{"compound": "Pd3PtSi8", "space_group": "C2/m", "method": "r²SCAN", "energy of mixing from PtSi2 and PdSi2 in the Pnnm structure [meV/atom]": 0.176}